DFT results

formula; symmetry; case; functional; net spin moment [μ_B/atom]; measured
grattarolaite (Fe3PO7); -; -; r²SCAN; 0.00; -
FeIr6Pt; P4/mmm; -; GGA-PBE; 0.30; -
LaMn2Si2; I4/mmm; under biaxial strain of -1.5% in the (001) plane; revPBE; 0.67; unstrained LaMn2Si2 (ThCr2Si2 type, I4/mmm): saturation moment per atom = 0.616 μB (powder, 4.2 K, at 20 kOe, Faraday method)
chromium monocarbide; P-6m2; keeping the WC lattice; GGA-PBEsol; 0.00; -